DFT results

1. CrMnIrSi in No. 216, 193Ir Mössbauer effect: r²SCAN isomeric shift of iridium referred to Ir metal 0.09 mm/s, Ir quadrupole splitting 0.00 mm/s
2. BaOs2P2 in I4/mmm: r²SCAN plasma frequency 3.34 eV, root mean square (RMS) electron velocity on the Fermi surface 5.05 ×10⁵ m/s, ρ0λ product 23.4 ×10⁻¹⁶ Ω m², lowest Drude plasma frequency 2.11 eV, ωp,max 3.80 eV, ρ × λ (best axis) 18.7 ×10⁻¹⁶ Ω m²
3. Ba8RhPdPt2 in Cmmm: r²SCAN elastic constant C44 11.0 GPa, elastic constant C55 10.4 GPa, elastic constant C66 8.8 GPa
4. Dy2Tl in Pmmn: r²SCAN position of the reflectivity dip 400 nm, dip reflectance 40 %
5. Cu₂InGaO₄ in No. 164: r²SCAN elastic constant C11 201 GPa, elastic constant C12 92.0 GPa, elastic constant C13 111 GPa, elastic constant C33 427 GPa, elastic constant C44 24.5 GPa, elastic constant C14 -3.9 GPa
6. La₃Ir₂Pd₂Si₄ in No. 71: r²SCAN avg. Bader charge (La) 1.58 e, avg. Bader charge (Ir) -1.43 e, avg. Bader charge (Pd) -1.07 e, avg. Bader charge (Si) 0.06 e
7. Mn₂Rh₅CuB₂ in No. 127: r²SCAN maximum spin moment within an atomic sphere 4.06 μB, ΔE (lowest non-altermagnetic order minus lowest altermagnetic order) -48 meV per magnetic atom
8. Y₃Mg₃PtCuAg in No. 174: r²SCAN interband ε2 at 3 eV 7.6, interband ε2 at 5 eV 6.3
9. Sr₃ScIn₄ in No. 123: r²SCAN per-atom electron population of the occupied Sc(3d) states 1.7, band center ε_3d − EF of occupied Sc states -1.54 eV, per-atom electron population of the occupied In(5s) states 1.5, band center ε_5s − EF of occupied In states -5.30 eV, per-atom electron population of the occupied In(5p) states 2.6, band center ε_5p − EF of occupied In states -1.54 eV
10. MnNiRh₂ in No. 123: r²SCAN interband ε2 at 3 eV 18, interband ε2 at 5 eV 5.5
11. K₂MnRh₂S₆ in No. 12: r²SCAN energy above the ground-state hull 0.0 meV atom⁻¹, E_coh 3.99 eV atom⁻¹, density 3.74 g/cc
12. CrPt₉Zn₂ in No. 123: r²SCAN mean Cr Bader volume 9.3 Å³, mean Pt Bader volume 16.5 Å³, mean Zn Bader volume 9.8 Å³